Computed values

An O–vacancy defect pair (O(As)–V(Ga)) in zinc-blende gallium arsenide (charge -1, spin 1/2, about Cs symmetry, nucleus: As with 4 Ga at 2.45 to 2.47 Å, 4.16 Å from the atom with the most spin, mean of 2 alike, the higher in isotropic coupling's size of 2 such) was studied in PBEsol on HSE06 geometries (remark: the isotropic part lacks core polarization; in a test radical the isotropic part was over 25% off the all-electron value), where its A_iso(⁷⁵As) equals 9.25 MHz and its axial hyperfine interaction parameter b for ⁷⁵As (where A∥ = a + 2b) equals 10.3 MHz.